First-principles data

When Ti$_2$InC (titanium indium carbide) [P6$_3$/mmc] is calculated with PBEsol, the 300 K nanowire resistivity for a square cross section 8 nm on a side is 18.3 uOhm cm.
We ran PBEsol on NaRuAs [P4/nmm] and found that its 300 K nanowire resistivity for a square cross section 8 nm on a side is 33.6 uOhm cm.
When AcAlGe$_2$ (actinium aluminum germanide) [P$\bar{3}$m1] is calculated with PBEsol, the 300 K nanowire resistivity for a square cross section 8 nm on a side is 55.8 uOhm cm.
When the Ni-Cu-Ag-Sn compound Ni$_2$CuAgSn$_4$ [P$\bar{3}$m1] is calculated with PBEsol, the 300 K nanowire resistivity for a square cross section 8 nm on a side is 16.4 uOhm cm.
When Zr6MoSb2 [P-62m] is calculated with PBEsol, the 300 K nanowire resistivity for a square cross section 8 nm on a side is 64.9 uOhm cm.
We ran PBEsol on Hf$_2$CS MAX phase [P6$_3$/mmc] and found that its 300 K nanowire resistivity for a square cross section 8 nm on a side is 35.1 uOhm cm.
When YInAl2 [P4/mmm] is calculated with PBEsol, the 300 K nanowire resistivity for a square cross section 8 nm on a side is 24.3 uOhm cm.
When the W-Be compound WBe$_2$ [Fd$\bar{3}$m] is calculated with PBEsol, the 300 K nanowire resistivity for a square cross section 8 nm on a side is 35.8 uOhm cm.
We ran PBEsol on Th$_2$GeP [R$\bar{3}$m] and found that its 300 K nanowire resistivity for a square cross section 8 nm on a side is 46.8 uOhm cm.
We ran PBEsol on BaZn$_2$Ge$_2$ (barium zinc germanide) [I4/mmm] and found that its 300 K nanowire resistivity for a square cross section 8 nm on a side is 70.5 uOhm cm.
When MoN [P63/mmc] is calculated with PBEsol, the 300 K nanowire resistivity for a square cross section 8 nm on a side is 16.9 uOhm cm.
We ran PBEsol on PbNbSe2 [P-6m2] and found that its 300 K nanowire resistivity for a square cross section 8 nm on a side is 37.7 uOhm cm.
When Cu$_2$Sb (copper antimonide) [I4/mmm] is calculated with PBEsol, the 300 K nanowire resistivity for a square cross section 8 nm on a side is 20.6 uOhm cm.
We ran PBEsol on La$_2$AlSi$_2$ (lanthanum aluminum silicide) [Immm] and found that its 300 K nanowire resistivity for a square cross section 8 nm on a side is 59.3 uOhm cm.
When YSbTe [I4/mmm] is calculated with PBEsol, the 300 K nanowire resistivity for a square cross section 8 nm on a side is 51.4 uOhm cm.
We ran PBEsol on ZrTeSe [P$\bar{3}$m1] and found that its 300 K nanowire resistivity for a square cross section 8 nm on a side is 80.1 uOhm cm.
When trigonal BaSi2 [P-3m1] is calculated with PBEsol, the 300 K nanowire resistivity for a square cross section 8 nm on a side is 45.2 uOhm cm.
We ran PBEsol on MgLa$_2$Si$_2$Te$_2$ [P$\bar{3}$m1] and found that its 300 K nanowire resistivity for a square cross section 8 nm on a side is 37.1 uOhm cm.
We ran PBEsol on rock-salt LaTe and found that its 300 K nanowire resistivity for a square cross section 8 nm on a side is 35.7 uOhm cm.
When PbTiS$_2$ (lead titanium sulfide) [R$\bar{3}$m] is calculated with PBEsol, the 300 K nanowire resistivity for a square cross section 8 nm on a side is 35.0 uOhm cm.
When Ti2Si2SbTe [P4mm] is calculated with PBEsol, the 300 K nanowire resistivity for a square cross section 8 nm on a side is 41.3 uOhm cm.
We ran PBEsol on ZrTiN$_2$ (zirconium titanium nitride) [P4/mmm] and found that its 300 K nanowire resistivity for a square cross section 8 nm on a side is 22.4 uOhm cm.
We ran PBEsol on NiPtBe2 [Fm-3m] and found that its 300 K nanowire resistivity for a square cross section 8 nm on a side is 21.6 uOhm cm.
When ThHS [P4/nmm] is calculated with PBEsol, the 300 K nanowire resistivity for a square cross section 8 nm on a side is 36.1 uOhm cm.
We ran PBEsol on SrNiN (strontium nickel nitride) [P4/mmm] and found that its 300 K nanowire resistivity for a square cross section 8 nm on a side is 3.3 uOhm cm and its phonon-limited resistivity–density product at 300 K is 19.4 μΩ cm g/cm³.
We ran PBEsol on La2AsI2 [P-3m1] and found that its 300 K nanowire resistivity for a square cross section 8 nm on a side is 48.4 uOhm cm.
We ran PBEsol on CaMgH (calcium magnesium hydride) [P4/nmm] and found that its 300 K nanowire resistivity for a square cross section 8 nm on a side is 21.8 uOhm cm and its phonon-limited resistivity–density product at 300 K is 33.4 μΩ cm g/cm³.
When the Pt-Zr-Al compound Pt$_2$ZrAl [P6$_3$/mmc] is calculated with PBEsol, the 300 K nanowire resistivity for a square cross section 8 nm on a side is 35.3 uOhm cm.